Calculations on the band of the C-O stretch of CO bonded to Mo (the 3rd highest in wavenumber of 3 such; one mode per cell) at the reacting site after the step Mo(CO)6 → Mo(CO)5* + CO* on bare W(110) (1.1 nm² cell) with rev-vdW-DF2 (remark: the product may have lower forms) yield a ⟨d⟩ of the stretching bonds of 1.158 Å.
With PBEsol, we obtain for Zr diffusion along the Σ3(112)[1-10] symmetric tilt GB in fcc Cu (remark: the same calculation in r2SCAN missed its lab check) an Em of the substitutional Zr–Cu vacancy pair along [1-10] of 0.83 eV, an Em of the substitutional Zr–Cu vacancy pair along [11-1] of 1.45 eV, a migration energy of the Zr interstitial or interstitialcy along [1-10] of 0.88 eV and a migration energy of the Zr interstitial or interstitialcy along [11-1] of 1.42 eV.
With HSE06+D3(BJ)//r2SCAN+rVV10, we obtain for Au_2 on β-Si3N4(10-10) (4.5 NH2 nm⁻² and 4.5 NH nm⁻²) (lowest-energy geometry found, no chemical reaction with the support) (remark: the same calculation in r2SCAN+rVV10 missed its lab check; may include a change of the surface itself) an energy gain per atom on clustering of isolated adatoms (positive if clustering is favourable) of 1.29 eV, a detachment energy of one atom to an isolated adatom of 2.59 eV and a mean adsorption energy per atom relative to free atoms (positive = exothermic) of 2.45 eV.
With HSE06//r2SCAN+rVV10, we obtain for the reaction H(surface) + HF(g) → F(surface) + H2(g) on F-substituted H/4H-SiC(000-1) (one H atop each outermost C, 1.0 H per nm² replaced) (in-plane supercell area: 0.98 nm2) (remark: r2SCAN+rVV10 missed its lab check on metals; on the hexagonally stacked one of this polytype's two terraces) an integral reaction energy at this coverage, averaged from zero coverage of 1.58 eV.
With optB86b-vdW on r2SCAN geometries, we obtain for dissolved V in Ti2N (P42/mnm) (rich limits set by the pure elements or spontaneous vacancies, ignoring other compounds) (remark: the same calculation in r2SCAN missed its lab check) a Q (V_Ti mechanism, equilibrium, Ti-rich, from the most stable site) of 6.58 eV and an equilibrium activation energy Q for diffusion via Ti vacancies in the N-rich limit, measured from its lowest-energy site of 4.40 eV.
With HSE06, we obtain for a complex of interstitial O and Si at the Y position in cubic yttrium(III) oxide (lowest-energy configuration for each charge state) (remark: the pair may not be bound; not checked against measurements) a (1-/3-) transition level above the valence band of 5.28 eV, a pressure coefficient of the energy separation from the VBM up to the (-1/-3) level of 20 meV/GPa and a pressure coefficient of the energy separation from the (-1/-3) level up to the CBM of 9 meV/GPa.
With HSE06, we obtain for a complex of Ca at the Ga position and As at the N position in alpha-gallium mononitride (charge +2, spin 1/2, about C1 symmetry, nucleus: Ga with 3 N at 1.91 to 1.93 Å and 1 As at 2.36 Å, 2.36 Å from the atom with the most spin) (remark: the isotropic part lacks core polarization) a ⁶⁹Ga A-tensor eigenvalue of least magnitude of 12.6 MHz, an intermediate-magnitude principal value of the ⁶⁹Ga hyperfine tensor of -22.0 MHz and a ⁶⁹Ga A-tensor eigenvalue of largest magnitude of -23.3 MHz.
Calculations on the reaction O2* → 2 O* on Ru(10-15) precovered with 2.2 tmm per nm² (1.35 nm² cell, tmm: trimethylenemethane) with r2SCAN+rVV10//rev-vdW-DF2 (remark: the same calculation in rev-vdW-DF2 missed its lab check on clean surfaces' barriers; the layer rearranges into a lower form than its reference; counts from the reactant's rearranged layer; the search may have missed a lower arrangement of the layer; no saddle was found on the path) yield a maximum of the proposed path's energy profile (separately adsorbed products set to zero) of 3.86 eV.